Calculated properties

SiC [P63mc], Fe on Si's site at the Si core of the basal 30° Shockley partial, 4H polytype, Burgers vector 1/3⟨1-100⟩, line along ⟨11-20⟩, glide plane (0001), core structure: glide set, with its core atoms paired along the line, one defect per 12.3 Å of line by r2SCAN (remark: this method missed its lab check in Si) -> binding energy to the dislocation (positive if they attract, Fermi level at mid-gap, charge 0 at the core and -1 in the bulk) 1.03 eV, binding energy to the dislocation (positive if they attract, charge +1) 1.76 eV, binding energy to the dislocation (positive if they attract, charge 0) 1.49 eV, binding energy to the dislocation (positive if they attract, charge -1) 0.65 eV, binding energy to the dislocation (positive if they attract, charge -2) 0.66 eV
BAs [F-43m], P on B's site at the B core of the 30° Shockley partial, Burgers vector 1/6⟨112⟩, line along ⟨110⟩, glide plane (111), core structure: glide set, with its core atoms paired along the line, one defect per 13.5 Å of line by r2SCAN (remark: this method missed its lab check in Si; the clean dislocation would itself be charged; includes the potential of a charged line, which depends on the cell) -> binding energy to the dislocation (positive if they attract, Fermi level at mid-gap, charge +1 at the core and +2 in the bulk) 1.80 eV